Calculated properties

PBE run on barium osmium phosphide (BaOs2P2) in I4/mmm, no. 139 finished: shear modulus = 47.8 GPa, elastic modulus (E) = 123 GPa
r²SCAN+rVV10 run on potassium iron oxide (KFe3O6) in C2/m, no. 12 finished: maximum local magnetic moment = 3.75 μ_B, saturation magnetization = 0.00 T, energy of the lowest non-ferromagnetic order relative to the ferromagnetic state = -182 meV per magnetic atom
r2SCAN run on magnesium platinum hydride (Mg4Pt3H6) in Im-3m, no. 229 finished: net Bader charge of hydrogen = -0.42 e
r2SCAN run on NaAlGe2O6 clinopyroxene finished: magnetic moment per atom = 0.00 μB per atom
r²SCAN+U run on Fe5(PO4)3(OH) in P2_1, no. 4 finished: E_form = -2.02 eV per atom
r2SCAN run on CsNbTeO6 in Imma, no. 74 finished: atomic volume = 15.3 A^3/atom
r2SCAN run on lutetium hafnium oxide (Lu2Hf2O7) in P1, no. 1, non-spin-polarized finished: atomic volume = 12.3 A^3/atom
r²SCAN+rVV10 run on cadmium tantalum sulfide (CdTa2S4) in P3m1, no. 156 finished: magnetic moment per atom = 0.00 μB per atom